Relaxed structures from a DFT study of one impact of a neutral 15 eV Ar atom on bare Si0.5Ge0.5(100), with buckled dimers (p(2×2)); incident along the normal, aimed at a point 0.1 Å from the highest atom, on a line that passes 0.09 Å from Ge at the top and 1.84 Å from Ge 1.7 Å below the top

They can include metastable forms, forms that only their symmetry keeps from distorting, and reference structures, such as a clean host or a free molecule. Many lattices were held, and may come from another functional. Learned potentials proposed many of the starting structures, and made any amorphous part.

A slab after an impact (56 Ge, 32 H and 56 Si atoms), relaxed in r2SCAN with the first 64 atoms held:
144
Lattice="11.0667 11.0667 0 -11.0667 11.0667 0 0 0 23.5" pbc="T T F"
H -0.809 1.954 2.036
H 0.807 3.582 2.037
H -3.584 4.721 2.046
H 1.93 4.685 2.029
H -1.934 6.326 2.044
H 3.584 6.371 2
H -6.343 7.488 2.036
H -0.83 7.505 2.044
H 4.724 7.489 2.036
H -4.725 9.119 2.042
H 0.831 9.102 2.049
H 6.342 9.119 2.042
H -9.139 10.234 2.016
H -3.599 10.225 2.018
H 1.928 10.234 2.016
H 7.467 10.225 2.018
H -7.469 11.909 2.015
H -1.946 11.907 2.006
H 3.598 11.909 2.015
H 9.121 11.907 2.006
H -6.363 12.983 2.021
H -0.809 13.021 2.036
H 4.704 12.983 2.021
H 0.807 14.649 2.037
H -4.695 14.666 2.016
H 6.372 14.666 2.016
H -3.584 15.788 2.046
H 1.93 15.752 2.029
H -1.934 17.393 2.044
H 3.584 17.437 2
H -0.83 18.571 2.044
H 0.831 20.168 2.049
Si 0 2.767 2.959
Si -2.767 5.533 2.959
Ge 2.767 5.533 2.959
Si -5.533 8.3 2.959
Si 0 8.3 2.959
Si 5.533 8.3 2.959
Ge -8.3 11.067 2.959
Ge -2.767 11.067 2.959
Ge 2.767 11.067 2.959
Ge 8.3 11.067 2.959
Ge -5.533 13.833 2.959
Si 0 13.833 2.959
Ge 5.533 13.833 2.959
Si -2.767 16.6 2.959
Ge 2.767 16.6 2.959
Si 0 19.367 2.959
Si 1.383 1.383 4.343
Ge -1.383 4.15 4.343
Si 4.15 4.15 4.343
Si -4.15 6.917 4.343
Si 1.383 6.917 4.343
Si 6.917 6.917 4.343
Ge -6.917 9.683 4.343
Ge -1.383 9.683 4.343
Ge 4.15 9.683 4.343
Ge 9.683 9.683 4.343
Ge -4.15 12.45 4.343
Si 1.383 12.45 4.343
Ge 6.917 12.45 4.343
Ge -1.383 15.217 4.343
Si 4.15 15.217 4.343
Si 1.383 17.983 4.343
Si -4.604 15.697 4.932
Ge 4.661 6.423 5.177
Si 2.68 2.873 5.698
Si 0.004 5.548 5.701
Si 8.256 8.308 5.735
Si -2.852 8.375 5.692
Si 5.549 11.034 5.734
Si -5.53 11.08 5.717
Si 2.732 13.884 5.66
Si 0.071 16.577 5.691
Ge 5.539 16.585 5.737
Ge 0.003 0.036 5.782
Ge 2.694 8.32 5.799
Ge 0.017 11.078 5.775
Ge -2.611 13.677 5.801
Ge 8.33 13.791 5.801
Ge 2.757 19.338 5.752
Ge -1.531 6.893 6.963
Ge -7.058 12.437 6.951
Ge 4.045 12.395 6.968
Ge -1.391 17.94 6.982
Si 1.3 9.652 7.118
Ge -4.021 15.109 7.128
Si 6.876 15.137 7.088
Si 1.429 15.249 7.114
Si 1.38 20.73 7.074
Si -1.356 1.38 7.248
Si 1.3 4.187 7.156
Ge -6.854 6.958 7.235
Ge 6.899 9.659 7.243
Ge -4.16 9.798 7.228
Si -1.206 12.457 7.269
Ge 4.082 6.989 7.438
Si -2.894 5.517 8.369
Ge -0.204 8.319 8.44
Si 2.733 10.975 8.385
Si -8.359 11.054 8.369
Ge 5.455 13.745 8.44
Ge -5.7 13.879 8.399
Si -2.645 16.536 8.415
Ge -0.012 19.354 8.424
Si -0.002 2.793 8.574
Si 0.173 13.876 8.561
Ge 2.779 16.611 8.63
Ge 2.588 5.562 8.716
Si -5.511 8.391 8.656
Ge 8.372 11.036 8.702
Ge -2.705 11.257 8.715
Si 5.59 8.262 8.771
Ge -1.413 4.349 9.826
Si -6.957 9.868 9.843
Si -9.693 12.349 9.808
Si 1.578 12.46 9.849
Si -4.042 6.975 9.886
Si 4.16 9.836 9.865
Ge -1.272 15.249 9.949
Si -4.018 17.712 9.886
Si -1.44 9.667 10.05
Ge 4.132 15.12 10.046
Si -1.465 20.496 10.031
Ge 3.829 3.971 10.101
Ge 1.447 7.245 10.115
Ge 7.114 12.657 10.101
Ge 1.533 18.197 10.063
Ge -4.119 13.001 10.193
Si -4.939 15.498 10.393
Si -4.822 4.93 10.632
Si -0.692 6.5 10.612
Si 0.681 10.479 10.61
Si 4.958 11.912 10.599
Si -6.241 11.996 10.562
Si -0.619 17.396 10.611
Si 0.61 21.362 10.581
Ge -3.08 3.462 11.542
Ge -2.431 7.941 11.531
Ge -8.608 8.993 11.528
Ge 2.446 9.054 11.537
Ge -8.115 13.204 11.519
Ge 3.2 13.328 11.549
Ge -2.418 18.754 11.536

A slab after an impact (56 Ge, 32 H and 56 Si atoms), relaxed in r2SCAN with the first 64 atoms held:
144
Lattice="11.0667 11.0667 0 -11.0667 11.0667 0 0 0 23.5" pbc="T T F"
H -0.809 1.954 2.036
H 0.807 3.582 2.037
H -3.584 4.721 2.046
H 1.93 4.685 2.029
H -1.934 6.326 2.044
H 3.584 6.371 2
H -6.343 7.488 2.036
H -0.83 7.505 2.044
H 4.724 7.489 2.036
H -4.725 9.119 2.042
H 0.831 9.102 2.049
H 6.342 9.119 2.042
H -9.139 10.234 2.016
H -3.599 10.225 2.018
H 1.928 10.234 2.016
H 7.467 10.225 2.018
H -7.469 11.909 2.015
H -1.946 11.907 2.006
H 3.598 11.909 2.015
H 9.121 11.907 2.006
H -6.363 12.983 2.021
H -0.809 13.021 2.036
H 4.704 12.983 2.021
H 0.807 14.649 2.037
H -4.695 14.666 2.016
H 6.372 14.666 2.016
H -3.584 15.788 2.046
H 1.93 15.752 2.029
H -1.934 17.393 2.044
H 3.584 17.437 2
H -0.83 18.571 2.044
H 0.831 20.168 2.049
Si 0 2.767 2.959
Si -2.767 5.533 2.959
Ge 2.767 5.533 2.959
Si -5.533 8.3 2.959
Si 0 8.3 2.959
Si 5.533 8.3 2.959
Ge -8.3 11.067 2.959
Ge -2.767 11.067 2.959
Ge 2.767 11.067 2.959
Ge 8.3 11.067 2.959
Ge -5.533 13.833 2.959
Si 0 13.833 2.959
Ge 5.533 13.833 2.959
Si -2.767 16.6 2.959
Ge 2.767 16.6 2.959
Si 0 19.367 2.959
Si 1.383 1.383 4.343
Ge -1.383 4.15 4.343
Si 4.15 4.15 4.343
Si -4.15 6.917 4.343
Si 1.383 6.917 4.343
Si 6.917 6.917 4.343
Ge -6.917 9.683 4.343
Ge -1.383 9.683 4.343
Ge 4.15 9.683 4.343
Ge 9.683 9.683 4.343
Ge -4.15 12.45 4.343
Si 1.383 12.45 4.343
Ge 6.917 12.45 4.343
Ge -1.383 15.217 4.343
Si 4.15 15.217 4.343
Si 1.383 17.983 4.343
Si 2.665 2.829 5.63
Si 0.051 5.533 5.698
Si -2.825 8.338 5.693
Ge 2.772 8.253 5.741
Si 8.249 8.319 5.673
Si -5.518 11.062 5.732
Si 5.539 11.079 5.705
Si 2.717 13.893 5.665
Ge -5.513 16.615 5.715
Si 0.049 16.579 5.689
Ge 5.533 16.59 5.72
Ge 0.012 0.028 5.77
Ge 0.007 11.086 5.774
Ge -2.689 13.737 5.804
Ge 8.345 13.784 5.787
Ge 2.754 19.329 5.753
Ge -7.111 12.395 6.927
Ge -1.381 18.007 6.945
Si -4.099 4.16 7.041
Ge -1.38 6.951 6.965
Si 1.446 9.687 7.046
Ge 4.134 12.515 6.983
Si 1.367 4.135 7.125
Ge 6.921 9.718 7.141
Ge -4.046 15.241 7.133
Si 1.337 15.183 7.129
Si 1.389 20.736 7.074
Si -1.32 1.392 7.234
Ge 4.207 6.917 7.236
Ge -4.182 9.689 7.215
Ge 4.156 17.952 7.234
Si -1.347 12.386 7.288
Si -6.178 14.471 7.99
Si -2.755 5.563 8.297
Si 2.804 11.073 8.314
Ge 0.097 8.276 8.418
Si -8.347 10.978 8.415
Ge 5.582 13.879 8.443
Si -2.66 16.691 8.436
Ge -0.016 19.369 8.396
Si 0.066 2.767 8.569
Ge 2.886 5.369 8.624
Si -5.552 8.277 8.641
Si 5.566 8.363 8.628
Ge 8.355 11.074 8.647
Si 0.027 13.801 8.57
Ge 2.684 16.537 8.621
Ge -2.756 11.034 8.755
Ge -5.949 12.657 9.473
Si -3.767 18.265 9.728
Ge -1.413 4.259 9.808
Si -4.093 6.786 9.781
Si 4.102 9.806 9.815
Si 1.435 12.284 9.781
Si -9.536 12.417 9.847
Si -4.146 14.604 9.776
Si -7.031 9.688 9.861
Si -1.384 20.616 9.941
Si -1.453 9.405 9.985
Ge -1.515 15.164 9.964
Ge 1.354 18.066 10.033
Ge 1.572 7.008 10.067
Ge 7.04 12.61 10.075
Ge 3.967 15.017 10.094
Ge -6.533 15.324 10.393
Si -10.336 10.351 10.548
Si -0.629 6.344 10.63
Si 0.627 10.213 10.551
Si 4.885 11.832 10.624
Si 6.132 15.805 10.568
Si -0.8 17.304 10.56
Ge -3.709 12.276 10.788
Si -6.011 11.247 11.345
Ge -3.123 3.38 11.533
Ge -2.462 7.728 11.465
Ge -8.698 8.795 11.463
Ge 2.473 8.882 11.495
Ge -7.735 13.153 11.513
Ge 3.044 13.16 11.521
Ge -2.36 18.942 11.545
